amorphous HfO2 with 6.7 OH groups/nm², surface O atom (bonded to 2 H and Hf; donating an H bond to Cl, donating an H bond to O; 0.1 Å below the adsorbate-free surface's top heavy atom) beside intact adsorbed SiCl2, areal coverage of 0.84 per square nanometer | r²SCAN on r²SCAN+rVV10 geometries (remark: one small patch, and a learned potential made the glass; a bond of the surface opens) | Bader charge of O (ground state): -1.34 e | Bader charge of O (with the core hole, counting its charge): -0.87 e
monoclinic zirconia, N substitutional on O adjacent to a Hf substitutional on Zr, O site (4 × Zr, 2.15–2.27 Å), q = -1 | r2SCAN | Bader charge of O (mean over 2 atoms 2.2 Å from the defect's centre): -1.36 e | Bader charge of O (one atom 2.3 Å from the defect's centre): -1.30 e | Bader charge of O (one atom 2.4 Å from the defect's centre): -1.30 e | Bader charge of Zr (mean over 2 atoms 2.6 Å from the defect's centre): 2.60 e | Bader charge of O (one atom 3.0 Å from the defect's centre, the lower in value of 2 sorts there): -1.36 e | Bader charge of O (one atom 3.0 Å from the defect's centre, the higher in value of 2 sorts there): -1.30 e